First-principles data

According to r2SCAN+rVV10 and r2SCAN, orthorhombic BaSrMgSb2 [Cmc21] has a C11 of 78.5 GPa, a C12 of 28.4 GPa, a C13 of 23.1 GPa, a C22 of 61.9 GPa, a C23 of 22.0 GPa and a C33 of 35.7 GPa.
According to r2SCAN+rVV10 and r2SCAN, monoclinic AgAlP2S6 [C2] has a C46 of -1.2 GPa.